Simulation summary

## ordered SrSe₀.₅S₀.₅ (P4/mmm)
PBE results
remark: doubtful: it includes the strain energy of another functional's geometry
mixing energy relative to SrSe and SrS in the Fm3̄m structure: 14.27 meV atom⁻¹